DFT results

- amorphous InGaZnO₄, O atom (bonded to 2 In, 1 Ga and 1 Zn; 3.13 Å from the defect) at an O vacancy holding one H (charge +1; as H on metal; the missing O was bonded to 2 In and 1 Zn; nearest metals In at 2.0 Å, In at 2.2 Å, Zn at 2.6 Å, Ga at 3.4 Å and Ga at 3.6 Å): r²SCAN (remark: such values missed their lab check; a learned potential made the glass; includes a lasting rearrangement of the glass; the sign means little, as η is near 1) ¹⁷O quadrupole coupling constant (C_Q) 3.15 MHz, quadrupolar asymmetry parameter ηQ 0.91